Computed values

HfO2 (polar orthorhombic, No. 29) doped with Ba and Mo on 3.12% and 3.12% of the cation sites respectively, 0 GPa, Hf30BaMoO64 quasirandom supercell, single configuration | r2SCAN+rVV10 | Ba effective coordination number 6.9 | mean interatomic distance from Ba to its bonded neighbors 2.481 Å | Hf effective coordination number 6.6 | mean interatomic distance from Hf to its bonded neighbors 2.130 Å | Mo effective coordination number 6.0 | mean interatomic distance from Mo to its bonded neighbors 1.962 Å